Computed values

crystal; system; theory; remark; log10 of the uptake rate on H-terminated Si over that on SiO2 (150 °C); log10 of the uptake rate on H-terminated Si over that on SiO2 (250 °C); log10 of the uptake rate on H-terminated Si over that on SiO2 (350 °C)
H-passivated Si(100)-2×1 surface (one H per dimer atom) relative to amorphous SiO2 with 4.1 OH groups per nm²; initial uptake of bis(cyclopentadienyl)dimethylhafnium with no inhibitor, precursor partial pressure 10 Pa; transition-state theory on ωB97M-V//r2SCAN+rVV10 (no better than guessing on published processes); "r2SCAN+rVV10 missed its lab check on sticking probabilities; first steps on ideal surfaces, not a film's selectivity; one patch of a glass that a learned potential made; the slab has a lower form; this approach missed its lab check on selectivity"; -13.3; -11.7; -10.2